With PBE, we obtain for Li7ZnB2 (P-6) a formation energy of -0.06 eV/atom.
With r2SCAN, we obtain for BiLa$_{2}$NaO$_{6}$ (P2$_{1}$/c) a volume of 14.7 Å³/atom.
With PBEsol, we obtain for AgLiMn$_{2}$O$_{5}$ (C2/m) a largest atomic moment of 2.32 μB, a magnetisation of 0.00 T and a lead of parallel spins over the best other order of -19 meV per magnetic atom.
With HSE06, we obtain for As$_{3}$BaLiP$_{4}$ (P$\bar{1}$) a calculated least direct gap of 2.11 eV.
With mBJ, we obtain for BPSe$_{3}$ (P2$_{1}$3) a calculated excess of the least direct gap over the band gap in mBJ of 0.00 eV.
Calculations on YAuTe2 (P3m1) with r2SCAN+rVV10 yield a formation energy of -0.95 eV/atom.
Calculations on BaGdMoO$_{4}$ (Cmcm) with r2SCAN yield a largest atomic moment of 6.82 μB, a magnetisation of 0.00 T and a lead of parallel spins over the best other order of -212 meV per magnetic atom.
With r2SCAN+U, we obtain for Cl$_{6}$CoRb$_{2}$ (Fm$\bar{3}$m) (remark: the magnetic order is undecided) a largest atomic moment of 0.13 μB, a magnetisation of 0.05 T, a size of the spin polarisation at Fermi level of 79 % and a lead of parallel spins over the best other order of 2 meV per magnetic atom.
With r2SCAN+rVV10, we obtain for AsMn$_{4}$RbSe$_{3}$ (Amm2) a volume of 27.4 Å³/atom.
With r2SCAN, we obtain for Ba$_{3}$Cl$_{13}$KSn$_{3}$ (R3) a magnetic moment of 0.00 μB/atom.
Calculations on La2SbO2 (Ibam) with PBE yield a volume of 23.8 Å³/atom.
Calculations on Cs2BiAuF6 (Fm-3m) with r2SCAN+rVV10 yield a density of 6.36 g/cm³, an energy above competing phases of 183 meV/atom and a cohesive energy of 3.63 eV/atom.
Calculations on Mo$_{6}$Na$_{2}$O$_{17}$ (Immm) with r2SCAN yield a formation energy of -2.11 eV/atom.
Calculations on Na3Ni2AlO6 (C2/m) with r2SCANh yield a band gap by r2SCANh of 1.67 eV and an excess of the least direct gap over the band gap by r2SCANh of 0.12 eV.
With r2SCAN, we obtain for BGa$_{2}$H$_{12}$Li$_{3}$ (P1) a calculated band gap of 5.48 eV.
With r2SCAN+rVV10, we obtain for KMg2AlSe4 (I-42m) a density of 3.43 g/cm³, an energy above competing phases of 89 meV/atom and a cohesive energy of 3.71 eV/atom.
Calculations on LiZn2AlTe4 (I-4) with HSEsol yield a magnetic moment of 0.00 μB/atom.
Calculations on Au$_{4}$CSc$_{3}$ (Immm) with r2SCAN yield a magnetic moment of 0.12 μB/atom.
Calculations on TaMnGe (P-62m) with r2SCAN yield a largest atomic moment of 3.01 μB and a size of the spin polarisation at Fermi level of 22 %.
Calculations on Ag$_{3}$F$_{14}$Ti$_{2}$ (P$\bar{1}$) with the learned potential PET-MAD, at its own relaxed structure and not DFT's yield a volume, as a learned potential alone relaxes it of 17.88 Å³ per atom, a formation energy, as a learned potential alone relaxes it of -2.495 eV per atom and an energy above rivals, as a learned potential alone relaxes it of 32 meV per atom.
With r2SCAN+U, we obtain for F$_{6}$MoNb (P4/mmm) a largest atomic moment of 1.72 μB, a magnetisation of 0.08 T, a size of the spin polarisation at Fermi level of 100 % and a lead of parallel spins over the best other order of -67 meV per magnetic atom.
With r2SCAN+rVV10, we obtain for BrSTi (Pmmn) (remark: the magnetic order is undecided) a size of the spin polarisation at Fermi level of 0.0 %.
Calculations on A15 Cr$_{3}$Ge with r2SCAN yield a bulk modulus of 74 GPa.
With r2SCAN+rVV10, we obtain for Cl$_{3}$OTa (P4$_{2}$/mnm) a density of 4.46 g/cm³, an energy above competing phases of -15 meV/atom and a cohesive energy of 5.11 eV/atom.